BaAu2Si (I4_1/amd, #141) / SevenNet-0 (machine-learned potential) (remark: without LO-TO splitting) / highest Γ-point phonon frequency: 397 cm^-1
In2Se5 (I4/m, #87) / DFT-PBEsol (remark: without LO-TO splitting) / highest Γ-point phonon frequency: 237 cm^-1